First-principles data

| Compound | Symmetry | Theory | Result |
|---|---|---|---|
| PaBr2Cl | Imm2, no. 44 | r2SCAN+rVV10 | conduction-band density-of-states effective mass 6.7 m0; effective DOS Nc (T = 300 K) 4.3e+20 per cm³; energy of the next same-spin conduction band above the lowest conduction band 0.00 eV; hole eff. mass 29 m0; valence-band density-of-states effective mass 19 m0; effective valence band density of states (300 K) 2e+21 per cm³ |
| C17H16ClCuN3O2 | P21 | r2SCAN+rVV10 | conduction-band density-of-states effective mass 16 m0; effective DOS Nc (T = 300 K) 1.6e+21 per cm³; energy of the next same-spin conduction band above the lowest conduction band 0.00 eV; energy distance to the bottom of the conduction band of opposite spin 1.26 eV; hole eff. mass 26 m0; valence-band density-of-states effective mass 13 m0 |
| Ca3ZnON2 | P4/mmm, no. 123 | r²SCAN | conduction-band density-of-states effective mass 2.1 m0; effective DOS Nc (T = 300 K) 7.6e+19 per cm³; energy difference between the first and second conduction bands 2.82 eV; hole eff. mass 0.94 m0; valence-band density-of-states effective mass 1.7 m0; effective valence band density of states (300 K) 5.6e+19 per cm³ |
| K4Ba3PaO8 | C2/m | r²SCAN | conduction-band density-of-states effective mass 2.5 m0; effective DOS Nc (T = 300 K) 9.9e+19 per cm³; energy of the next same-spin conduction band above the lowest conduction band 3.21 eV; energy distance to the bottom of the conduction band of opposite spin 3.13 eV; hole eff. mass 2.6 m0; valence-band density-of-states effective mass 3.4 m0 |